Computed values

amorphous InGaZnO4, In atom (neighbours O at 2.07, 2.08, 2.10, 2.14 and 2.26 Å; nearest metal Zn at 2.96 Å; 5.43 Å from the defect) at an O vacancy holding one H (charge 0; as H on metal; the missing O was bonded to 1 In and 3 Zn; nearest metals Zn at 1.7 Å, Zn at 1.9 Å, Zn at 2.6 Å, In at 2.7 Å and Ga at 3.2 Å)
functional: LAK on r2SCAN geometries
remark: not checked against measurements; a learned potential made the glass; the isotropic part lacks core polarization; this form is never the stable one in HSE06
isotropic part of the ¹¹⁵In hyperfine tensor: 99.0 MHz
smallest-magnitude eigenvalue of the In-115 hyperfine matrix: 97.0 MHz
intermediate-magnitude principal value of the ¹¹⁵In hyperfine tensor: 97.0 MHz
strongest principal hyperfine coupling to the indium-115 nucleus: 102 MHz